DFT results

## α-alumina (R-3c), Hf_Al–O_i complex, charge 0, spin 1/2, about C1 symmetry, nucleus: O with 3 Al at 1.79 to 1.99 Å and 1 Hf at 2.00 Å, 3.77 Å from the atom with the most spin
HSE results
remark: this charge is never the stable one
principal ¹⁷O hyperfine value (smallest in size): -3.70 MHz
principal ¹⁷O hyperfine value (middle in size): -3.74 MHz
principal ¹⁷O hyperfine value (largest in size): -22.4 MHz
core-polarization part of the isotropic ¹⁷O hyperfine coupling: 4.72 MHz

## monoclinic HfO2 (P21/c), Ca on Hf's site next to Nb on Hf's site, charge -2, spin 1/2, about C1 symmetry, nucleus: O with 1 Hf at 1.98 Å, 1 Nb at 1.99 Å and 1 Ca at 2.33 Å, 1.99 Å from the atom with the most spin
HSE results
principal ¹⁷O hyperfine value (smallest in size): -7.24 MHz
principal ¹⁷O hyperfine value (middle in size): 8.24 MHz
principal ¹⁷O hyperfine value (largest in size): 10.1 MHz
core-polarization part of the isotropic ¹⁷O hyperfine coupling: 2.31 MHz

## C-type yttrium oxide, Ge_Y–Zr_Y complex, charge +1, spin 1/2, on the Y site with 6 O at a mean 2.28 Å and the Y site with 6 O at a mean 2.28 Å, about C1 symmetry, nucleus: O with 1 Ge at 1.84 Å and 3 Y at 2.33 to 2.44 Å, 1.84 Å from the atom with the most spin
HSE results
remark: this charge is never the stable one
principal ¹⁷O hyperfine value (smallest in size): -36.0 MHz
principal ¹⁷O hyperfine value (middle in size): -36.2 MHz
principal ¹⁷O hyperfine value (largest in size): -77.1 MHz
core-polarization part of the isotropic ¹⁷O hyperfine coupling: 10.4 MHz

## monoclinic gallium oxide, Mo_Ga center, charge 0, spin 3/2, on the Ga site with 6 O at a mean 2.00 Å, about Cs symmetry, nucleus: O with 2 Ga at 1.82 Å and 1 Mo at 2.06 Å, 2.06 Å from the atom with the most spin
HSE results
principal ¹⁷O hyperfine value (smallest in size): -1.76 MHz
principal ¹⁷O hyperfine value (middle in size): 2.21 MHz
principal ¹⁷O hyperfine value (largest in size): 4.81 MHz
core-polarization part of the isotropic ¹⁷O hyperfine coupling: 1.82 MHz

## B1 magnesium oxide, N_O–H_i complex, charge +1, spin 1/2, about Cs symmetry, nucleus: O with 6 Mg at 2.07 to 2.16 Å, 2.93 Å from the atom with the most spin, mean of 2 alike
HSE results
principal ¹⁷O hyperfine value (smallest in size): 2.12 MHz
principal ¹⁷O hyperfine value (middle in size): 2.13 MHz
principal ¹⁷O hyperfine value (largest in size): -30.2 MHz
core-polarization part of the isotropic ¹⁷O hyperfine coupling: 8.98 MHz